| Compound | Theory | Remark | Average length of Sn-O bonds [Å] | Average length of Zn-O bonds [Å] |
|---|---|---|---|---|
| amorphous tin-zinc oxide with a cation ratio of Sn:Zn = 1:2 | DFT (r2SCAN) | a learned potential made the glass | 2.078 | 2.019 |